Simulation summary

AM05 predicts that KGaTe2 (I-42d) has a minimum optical phonon frequency ω_min at the Γ point (imaginary modes negative) of 32.57 1/cm.